Computed values

An O atom (neighbours Ga at 1.83 Å (which has 4 O), Zn at 1.91 Å (3 O), In at 2.14 Å (6 O)) in low-density a-InGaZnO<sub>4</sub> model with ρ = 5.24 g·cm⁻³ (quenched structure 3, no defects, broadening of 1 eV, energy axis shifted so the ZnO peak matches experiment) was studied in LAK with a full core hole on r2SCAN geometries (remark: such values missed their lab check; a learned potential made the glass), where its O K-edge absorption onset at a cross section of 0.25 Mb equals 532.12 eV, its O K-edge XAS centroid (528–548 eV) equals 538.36 eV, its energy of the 1st of 3 peaks in the oxygen K-edge X-ray absorption spectrum equals 533.6 eV, its hν at the 2nd of 3 O K-edge absorption maxima equals 538.5 eV and its oxygen K-edge NEXAFS peak position (3rd peak out of 3) equals 541.7 eV.